First-principles data

gaseous FeCp, name: (cyclopentadienyl)iron | PBE0-D3(BJ)//ωB97X-D3(BJ) (remark: not checked against measurements; a ground state's spin is unsure) | vertical electron affinity 0.55 eV | adiabatic electron affinity 0.64 eV
gaseous ScI2, name: scandium diiodide | ωB97M-V//ωB97X-D3(BJ) (remark: not checked against measurements; spin-contaminated; not a one-electron transition, so may not be a spectrum's first strong band; probably a little low, as the bonds to iodine come out too short) | vertical electron affinity 1.68 eV | anion vertical detachment energy 1.69 eV
gaseous Ni(MeCp)(OH), name: hydroxo(methylcyclopentadienyl)nickel | PBE0-D3(BJ)//ωB97X-D3(BJ) (remark: not checked against measurements; the double hybrid and the other functionals disagree) | vertical electron affinity 0.49 eV | adiabatic electron affinity 0.90 eV | anion vertical detachment energy 1.48 eV
gaseous SrI, name: strontium monoiodide | B2GP-PLYP-D3(BJ)//ωB97X-D3(BJ) (remark: not checked against measurements; the neutral has a lower form; probably a little low, as the bonds to iodine come out too short) | vertical electron affinity 1.12 eV
gaseous PbI2, name: lead diiodide | PBE0-D3(BJ)//ωB97X-D3(BJ) (remark: not checked against measurements; probably a little low, as the bonds to iodine come out too short) | vertical electron affinity 1.66 eV | anion vertical detachment energy 1.95 eV
gaseous AlF2Br, name: bromodifluoroaluminium | CCSD(T)//ωB97X-D3(BJ) (remark: not checked against measurements) | vertical electron affinity 0.19 eV | adiabatic electron affinity 1.16 eV | anion vertical detachment energy 2.39 eV
gaseous Ru(allyl)I(CO), name: (allyl)(carbonyl)iodoruthenium | ωB97M-V//ωB97X-D3(BJ) (remark: not checked against measurements; probably a little low, as the bonds to iodine come out too short) | vertical electron affinity 0.98 eV | anion vertical detachment energy 2.88 eV
gaseous GeMeI2, name: diiodo(methyl)germanium | B2GP-PLYP-D3(BJ)//ωB97X-D3(BJ) (remark: not checked against measurements; probably a little low, as the bonds to iodine come out too short) | vertical electron affinity 2.14 eV | anion vertical detachment energy 3.44 eV
gaseous HfI3, name: hafnium triiodide | PBE0-D3(BJ)//ωB97X-D3(BJ) (remark: not checked against measurements; probably a little low, as the bonds to iodine come out too short) | vertical electron affinity 1.23 eV
gaseous MoCp(NH2), name: amido(cyclopentadienyl)molybdenum | B2GP-PLYP-D3(BJ)//ωB97X-D3(BJ) (remark: not checked against measurements; spin-contaminated; an electronic state is unsure) | vertical electron affinity 0.01 eV | adiabatic electron affinity 0.12 eV | anion vertical detachment energy 0.12 eV
gaseous V(SH)3, name: tris(sulfanyl)vanadium | ωB97M-V//ωB97X-D3(BJ) (remark: not checked against measurements) | vertical electron affinity 2.07 eV | adiabatic electron affinity 2.60 eV | anion vertical detachment energy 2.92 eV
gaseous RhCl, name: rhodium monochloride | ωB97M-V//ωB97X-D3(BJ) (remark: not checked against measurements; spin-contaminated) | vertical electron affinity 1.44 eV | adiabatic electron affinity 1.52 eV | anion vertical detachment energy 1.52 eV